K/α-Ga₂O₃(0001) Schottky junction by DFT-r2SCAN => interface energy -0.60 J/m²
NbCrN/CdZnTe₂(001) Schottky junction by DFT-r2SCAN => interface energy 0.30 J/m²
RuB₂/β-Ga₂O₃(100) Schottky junction by DFT-r2SCAN => interface energy 1.28 J/m²
C₄₉-TiSi₂/Si(111) Schottky junction, with interfacial Sc by DFT-r2SCAN => interface energy 0.88 J/m²
α-FeSi₂/InP(110) Schottky junction by DFT-r2SCAN => interface energy 1.61 J/m²
Ta₅Si₃/Si(111) Schottky junction, with interfacial N by DFT-r2SCAN => interface energy 1.10 J/m²
GdSi/Si(110) Schottky junction, with interfacial Cl by DFT-r2SCAN => interface energy 0.47 J/m²
C₄₉-TiSi₂/SiGe(110) Schottky junction by DFT-r2SCAN => interface energy 1.32 J/m²
Ta₂Co/ZnTe(001) Schottky junction by DFT-r2SCAN => interface energy 1.13 J/m²
WSi2 on CdTe(110) by DFT-r2SCAN => interface energy 2.35 J/m²
Pt/AlSb(001) Schottky junction by DFT-r2SCAN => interface energy -2.98 J/m²
LaSi₂/O-terminated diamond(110) Schottky junction by DFT-r2SCAN => interface energy -3.58 J/m²